First-principles data

| compound | system | functional | result |
|---|---|---|---|
| formation of RuH(C6H6)(OH) from Ru(C6H6) and H2O by gas-phase oxidative addition | - | ωB97X-V | Ru partial charge in the first reactant (Hirshfeld scheme) 0.20 e |
| gas-phase reaction Ru(C2H5)Cp(CO) + Si(OOH)(OSiH3)3 → RuH(OOSi(OSiH3)3)(C2H5)Cp(CO) | second reactant: a molecular model of a hydroperoxide; surface modeled: silica | ωB97X-D3(BJ) | Ru partial charge in the first reactant (Hirshfeld scheme) 0.29 e; second reactant's reacting H–O bond length 0.97 angstrom; H–O Mayer bond order in the second reactant (reacting bond) 0.96 |
| the gas-phase oxidative addition Ru(CO)4 + SiH2Cl2 → Ru(SiH2Cl)Cl(CO)4 | - | ωB97X-D3(BJ) | Ru partial charge in the first reactant (Hirshfeld scheme) 0.13 e; second reactant's reacting Si–Cl bond length 2.04 angstrom; Si–Cl Mayer bond order in the second reactant (reacting bond) 1.18; Hirshfeld atomic charge q(Si) in the second reactant 0.35 e |
| the gas-phase oxidative addition Ru(Me-amd)2(CO) + HCl → RuH(Me-amd)2Cl(CO) | Me-amd: N,N'-dimethylacetamidinate | ωB97X-D3(BJ) | Ru partial charge in the first reactant (Hirshfeld scheme) 0.47 e; second reactant's reacting Cl–H bond length 1.28 angstrom; Cl–H Mayer bond order in the second reactant (reacting bond) 0.99; Hirshfeld atomic charge q(Cl) in the second reactant -0.13 e |
| the gas-phase oxidative addition Ru(acac)2(CO) + SiH4 → RuH(SiH3)(acac)2(CO) | acac: acetylacetonate | ωB97X-D3(BJ) | Ru partial charge in the first reactant (Hirshfeld scheme) 0.49 e; second reactant's reacting Si–H bond length 1.48 angstrom; Si–H Mayer bond order in the second reactant (reacting bond) 0.96; Hirshfeld atomic charge q(Si) in the second reactant 0.29 e |
| gas-phase oxidative addition Ru(acac)2(CO) + H2 → RuH2(acac)2(CO) | acac: acetylacetonate | ωB97X-D3(BJ) | Ru partial charge in the first reactant (Hirshfeld scheme) 0.49 e; d(H–H) of the reacting bond in the second reactant 0.76 angstrom; second-reactant H–H Mayer bond order for the bond that reacts 1.00 |
| gas-phase oxidative addition Ru(tmm)(CO)2 + CH3CH2I → Ru(C2H5)(tmm)I(CO)2 | tmm: trimethylenemethane | ωB97X-D3(BJ) | Ru partial charge in the first reactant (Hirshfeld scheme) 0.34 e; second reactant's reacting C–I bond length 2.13 angstrom; C–I Mayer bond order in the second reactant (reacting bond) 1.03; q_Hirshfeld(C) at the reaction site in reactant 2 -0.08 e |
| gas-phase oxidative addition Ru(C2H5)Cp(CO) + H2O → RuH(C2H5)Cp(OH)(CO) | - | ωB97X-D3(BJ) | Ru partial charge in the first reactant (Hirshfeld scheme) 0.29 e; second reactant's reacting O–H bond length 0.96 angstrom; O–H Mayer bond order in the second reactant (reacting bond) 1.00; Hirshfeld atomic charge q(O) in the second reactant -0.33 e |
| the gas-phase oxygen transfer Ru(dmbd)(CO)2 + N2O → RuO(dmbd)(CO)2 + N2 | dmbd: 2,3-dimethylbutadiene | ωB97X-D3(BJ) | Ru partial charge in the first reactant (Hirshfeld scheme) 0.30 e; second reactant's reacting N–O bond length 1.18 angstrom; N–O Mayer bond order in the second reactant (reacting bond) 1.74; q_Hirshfeld(N) at the reaction site in reactant 2 0.22 e |
| formation of RuH(CH2CHCHCH2)(SiH3)(CO)2 from Ru(CH2CHCHCH2)(CO)2 and SiH4 by gas-phase oxidative addition | - | ωB97X-D3(BJ) | Ru partial charge in the first reactant (Hirshfeld scheme) 0.31 e; second reactant's reacting Si–H bond length 1.48 angstrom; Si–H Mayer bond order in the second reactant (reacting bond) 0.96; Hirshfeld atomic charge q(Si) in the second reactant 0.29 e |
| the gas-phase reaction Ru(tmm)(CO)2 + Si(OH)(CH3)(OSiH3)2 → RuH(OSi(CH3)(OSiH3)2)(tmm)(CO)2 | second reactant: a molecular model of a silanol beside a methyl; surface modeled: a low-k organosilicate; tmm: trimethylenemethane | ωB97X-D3(BJ) | Ru partial charge in the first reactant (Hirshfeld scheme) 0.34 e; second reactant's reacting H–O bond length 0.96 angstrom; H–O Mayer bond order in the second reactant (reacting bond) 0.93 |
| the gas-phase reaction Ru(cymene) + Si(OH)(NH2)3 → RuH(OSi(NH2)3)(cymene) | second reactant: a molecular model of a silanol on nitride; surface modeled: silicon nitride; cymene: p-cymene | ωB97X-V | Ru partial charge in the first reactant (Hirshfeld scheme) 0.19 e |
| gas-phase reaction RuO4 + Si(NH2)4 → RuO3(NHSi(NH2)3)(OH) | second reactant: a molecular model of an amino group; surface modeled: silicon nitride | ωB97X-D3(BJ) | Ru partial charge in the first reactant (Hirshfeld scheme) 1.07 e; second reactant's reacting H–N bond length 1.01 angstrom; H–N Mayer bond order in the second reactant (reacting bond) 0.95 |
| gas-phase reaction Ru(cymene) + Si(NH2)4 → RuH(NHSi(NH2)3)(cymene) | second reactant: a molecular model of an amino group; surface modeled: silicon nitride; cymene: p-cymene | ωB97X-V | Ru partial charge in the first reactant (Hirshfeld scheme) 0.19 e |
| the gas-phase reaction RuO4 + B(OH)(OSiH3)2 → RuO3(OB(OSiH3)2)(OH) | second reactant: a molecular model of boron's hydroxyl; surface modeled: silica | ωB97X-D3(BJ) | Ru partial charge in the first reactant (Hirshfeld scheme) 1.07 e; second reactant's reacting H–O bond length 0.96 angstrom; H–O Mayer bond order in the second reactant (reacting bond) 0.91 |
| formation of RuH2(CO)4 from Ru(CO)4 and H2 by gas-phase oxidative addition | - | ωB97X-D3(BJ) | Ru partial charge in the first reactant (Hirshfeld scheme) 0.13 e; d(H–H) of the reacting bond in the second reactant 0.76 angstrom; second-reactant H–H Mayer bond order for the bond that reacts 1.00 |